Ag2NaRbSe2 [P-3m1] / HSE06 / volume 26.0 Å³ per atom
Al2Ru3W [P4/mmm], -2% biaxial strain in the (100) plane / HISS (remark: without LO-TO splitting) / highest-frequency Γ mode without LO–TO splitting 442 1/cm
AlGa3N2P2 [Cm] / PET-OMat-S+D3(BJ) (machine-learned potential) / lowest zone-center optical phonon frequency (negative if imaginary) 80.95 1/cm
Pb3S2Se3Sn2 [R3m], -1.5% biaxial strain in the (11-20) plane / r²SCAN / cell parameter along the c axis 52.03 Å / ρ 7.111 g/cm^3 / mean NN distance 2.949 Å / minimum distance from Se to its nearest neighbors 2.972 Å / maximum first-shell bond length around selenium 3.080 Å / out-of-plane strain normal to (11-20) 0.676 %
Al3InP2Sb2 [P3m1], +0.5% uniaxial strain along [1-100] / HSE06 / a 4.193 Å / cell parameter along the c axis 13.75 Å / ρ 3.989 g/cm^3 / mean NN distance 2.476 Å / minimum distance from Al to its nearest neighbors 2.372 Å / maximum first-shell bond length around aluminum 2.666 Å
C3SiTa4 [Pmm2] / PBEsol / bulk elastic modulus 247 GPa
CsBiS2 [R3m] / PET-OMat-S (machine-learned potential) / E_form -0.75 eV atom⁻¹
BiPS3SbSc6 [C2] / LDA / E_form -1.64 eV atom⁻¹
Cs3F2Cl [P-3m1] / PBEsol / E_form -2.43 eV atom⁻¹
ordered Hf0.5Ti0.5Al2 [F-43m] / MS-B86bl / near-Fermi-level density of states (DOS, window half-width ≈ 0.2 eV) 0.362 states/eV per atom
CsRbH2Br4 [I422] / PBEsol / bulk elastic modulus 11 GPa
ordered W0.5Mo0.5Pt2 [P4/mmm], +2.4% uniaxial strain along [001] / optB88-vdW (remark: doubtful) / E_strained − E_unstrained 7.759 meV/atom
AlHfNiZn [F-43m] / TPSS / near-Fermi-level density of states (DOS, window half-width ≈ 0.2 eV) 0.366 states/eV per atom / average band velocity magnitude at EF 6.138 10⁵ m/s
Pd5Sn [C2/m] / PBEsol / bulk elastic modulus 189 GPa
Al4GaN2P3 [I-4m2] / r²SCAN / lowest zone-center optical phonon frequency (negative if imaginary) 97.89 1/cm / κl,avg (300 K) 28.51 W/mK / phonon thermal conductivity perpendicular to the c-axis at 300 K 34.62 W/mK / average lattice thermal conductivity of the isotopically pure crystal at 300 K 28.93 W/mK
TiRhCu [C2/c], +4.5% biaxial strain in the (010) plane, other dimensions held / r²SCAN / theoretical bandgap energy 0.00 eV
AuBiS2 [R-3m], -1.5% biaxial strain in the (0001) plane / HSE06 / theoretical lowest direct bandgap 2.412 eV / E_strained − E_unstrained 2.208 meV/atom / avg. in-plane stress (+ = tension) -0.832 GPa
AlNi [Pmmn] / HSE06 / lowest zone-center optical phonon frequency (negative if imaginary) 97.15 1/cm
GaH6PbTl [P3m1] / r²SCAN / E_form 0.28 eV atom⁻¹
C4CdN8Sr3 [R-3m] / PBEsol / volume 15.8 Å³ per atom
AlCuSe3Zn [Cm] / LDA / E_form -0.63 eV atom⁻¹
Ag2Au2O4PbSn [C2] / LAK / electron effective mass m* 0.45 m_0
Ca2Cu2In [Immm] / HSEsol / near-Fermi-level density of states (DOS, window half-width ≈ 0.2 eV) 0.321 states/eV per atom
I2K6OS [Fm-3m] / PBEsol / bulk elastic modulus 17 GPa
ordered InAs0.4Sb0.6 [Imm2], -1.5% biaxial strain in the (001) plane / HISS / theoretical bandgap energy 0.47 eV [experiment: unstrained InAs0.4Sb0.6 (alloy, F-43m): optical gap = 0.1 eV (298 K, approximate composition of gap minimum; may be raised by Moss-Burstein shift, optical absorption)]
AlBr2I [P-1] / rVV10 / theoretical bandgap energy 3.06 eV
LuScAs2O8 [I-4m2], +4.5% shear strain between [001] and [100] / PBEsol / lowest zone-center optical phonon frequency (negative if imaginary) 82.22 1/cm / mean electronic dielectric constant ε∞ 3.977 / static refractive index n(0) averaged over directions 1.994
AlIn3NSb3 [Amm2], +3% shear strain between [010] and [001] / PBEsol (remark: without LO-TO splitting) / highest-frequency Γ mode without LO–TO splitting 442 1/cm
O6PbRuSc2 [R3], +1% biaxial strain in the (0001) plane / LDA / net magnetization 0.20 Bohr magnetons per atom
Al3BP3Sb [Amm2] / SOGGA / volume 19.8 Å³ per atom
ordered Ba0.5Sr0.5Cl2 [P4/nmm], 2 + 2 superlattice / PBEsol / theoretical bandgap energy 5.26 eV
Se2Te [C2], +0.8% uniaxial strain along [010] / optPBE-vdW (remark: doubtful: it relaxed to a cell whose proportions differ from the given one's by over 8%) / theoretical bandgap energy 0.53 eV